{"compound": "Cu2AgLa8 (110)", "space_group": "C2/m", "system": "14.8 Å thick", "method": "r2SCAN+SOC", "remark": "doubtful: it includes the strain energy of another functional's geometry", "E_surf [J m-2]": 0.9}
{"compound": "Au3InSr2Ge4", "space_group": "P-4m2", "method": "PBEsol", "cell volume per atom [Å³ per atom]": 22}
{"compound": "InScLa", "space_group": "P4/nmm", "system": "cadmium substitutional on indium, 1-in-8 replacement", "method": "LDA", "DOS within ~0.4 eV of E_F [states/eV per atom]": 1.232}
{"compound": "Pt4Pd4Bi", "space_group": "I4/mmm", "system": "(100) surface, 8.5 Å film", "method": "HSE06", "E_vac − E_F [eV]": 4.8}
{"compound": "Ga3RhCa3Ge2", "space_group": "P-62m", "method": "PBEsol", "DOS within ~0.2 eV of E_F [states/eV per atom]": 0.580}
{"compound": "ZrCr2S4 (001)", "space_group": "C2/m", "system": "16.2 Å thick", "method": "LDA", "computed band gap E_g [eV]": 0.0}
{"compound": "MgY4In3", "space_group": "I4/mmm", "system": "(100) surface, 7.9 Å film", "method": "r²SCAN", "E_vac − E_F [eV]": 3.8}
{"compound": "TiW2Mn", "space_group": "F-43m", "system": "Cr substituting for Mn, 1 in 8", "method": "r2SCAN+rVV10", "DOS within ~0.4 eV of E_F [states/eV per atom]": 0.672}
{"compound": "CuAg8", "space_group": "P-3m1", "system": "neutral copper self-interstitial, 36-atom supercell", "method": "HISS", "DOS within ~0.4 eV of E_F [states/eV per atom]": 0.223}
{"compound": "Y2Ru2BSi2", "space_group": "C2/m", "system": "Ga substituting for B, 1 in 4", "method": "BEEF-vdW", "remark": "doubtful: it includes the strain energy of another functional's geometry", "substitution energy E_sub [eV]": 1.7}
{"compound": "MgNbCo2", "space_group": "P4/mmm", "method": "SevenNet-l3i5 (machine-learned potential)", "lowest zone-center optical phonon frequency (negative if imaginary) [1/cm]": 145.7}
{"compound": "Sc6Sn2N", "space_group": "Fm-3m", "system": "neutral Sc interstitial, 36-atom cell", "method": "HSE06", "DOS within ~0.4 eV of E_F [states/eV per atom]": 0.742}
{"compound": "ZnSn2O3", "space_group": "Pmmn", "system": "2D sheet, layer number N = 1", "method": "r2SCAN+D3(BJ)", "computed E_g (direct) [eV]": 3.115}
{"compound": "PdPt3S4", "space_group": "P42/m", "method": "r²SCAN", "lattice constant a [Å]": 6.442, "c-axis length [Å]": 6.616}
{"compound": "CuRhSe4 (100)", "space_group": "P2/m", "system": "4.8 Å thick", "method": "r2SCAN+SOC", "computed band gap E_g [eV]": 0.0}
{"compound": "Ni3RhSe8", "space_group": "P-3m1", "system": "2D sheet, 2 monolayers", "method": "optB86b-vdW", "DOS within ~0.2 eV of E_F [states/eV per atom]": 0.370}